DFT results

| formula | method | remark | thermodynamic threshold energy at 0 K [eV] |
|---|---|---|---|
| gas-phase ion-pair formation e⁻ + GeCl3(NEtMe) → GeCl3⁻ + NEtMe⁺ (rearranged) + e⁻ | B2GP-PLYP-D3(BJ)//ωB97X-D3(BJ) | not checked against measurements | 4.51 |
| gas-phase dissociative ionization e⁻ + Ru(CO)4(PMe3) → Ru(CO)3(PMe3)⁺ + CO + 2 e⁻ | r2SCAN-D4//ωB97X-D3(BJ) | not checked against measurements | 8.37 |
| process ZrOI(g) + e⁻ → ZrO(g) + I⁺(g) + 2e⁻ | CCSD(T)//ωB97X-D3(BJ) | not checked against measurements; some of this molecule's thresholds have a large triples correction; includes a large, rough spin-orbit shift; a ground state's spin is unsure | 13.52 |
| gas-phase electron–GeHI collision process yielding the GeH⁺ fragment ion, a neutral I atom and 2 free electrons | CCSD(T)//ωB97X-D3(BJ) | not checked against measurements | 10.50 |
| dissociative electron attachment to gas-phase WOBr4 yielding WBr4⁻ + O | CCSD(T)//ωB97X-D3(BJ) | not checked against measurements; a large triples correction | 3.58 |
| the gas-phase dissociative ionization e⁻ + GeCl3(NiPr2) → GeCl2(NiPr2) + Cl⁺ + 2 e⁻ | PBE0-D3(BJ)//ωB97X-D3(BJ) | not checked against measurements | 16.68 |
| electron ionization of gaseous HfF(OH)2 with neutral loss of HfF(OH) to leave OH⁺ and 2 free electrons | ωB97M-V//ωB97X-D3(BJ) | not checked against measurements | 18.33 |
| electron ionization of gaseous SbO(OH)2 with neutral loss of SbO(OH) to leave OH⁺ and 2 free electrons | r2SCAN-D4//ωB97X-D3(BJ) | not checked against measurements | 14.90 |
| dissociative electron attachment to gas-phase TeOCl yielding TeCl⁻ + O | ωB97M-V//ωB97X-D3(BJ) | not checked against measurements | 1.16 |
| dissociative electron attachment to gas-phase MoFCl3 yielding MoCl3⁻ + F | B2GP-PLYP-D3(BJ)//ωB97X-D3(BJ) | not checked against measurements | 2.26 |
| dissociative electron capture by gaseous SiCl2BrI to give SiClBrI + Cl⁻ | ωB97M-V//ωB97X-D3(BJ) | not checked against measurements | 0.96 |
| gas-phase electron–WHCl2 collision process yielding the WHCl⁺ fragment ion, a neutral Cl atom and 2 free electrons | ωB97M-V//ωB97X-D3(BJ) | not checked against measurements | 12.70 |
| gas-phase ion-pair formation e⁻ + MoMeCl4 → MoMeCl3⁺ + Cl⁻ + e⁻ | PBE0-D3(BJ)//ωB97X-D3(BJ) | not checked against measurements | 7.00 |
| gas-phase dissociative electron attachment e⁻ + GeCpCl3 → GeCl3⁻ + Cp | B2GP-PLYP-D3(BJ)//ωB97X-D3(BJ) | not checked against measurements | -1.11 |
| the gas-phase dissociative electron attachment e⁻ + FeMe → Fe + CH3⁻ | r2SCAN-D4//ωB97X-D3(BJ) | not checked against measurements | 2.24 |
| dissociative electron capture by gaseous PO2Cl to give PO2 + Cl⁻ | ωB97M-V//ωB97X-D3(BJ) | not checked against measurements | -0.09 |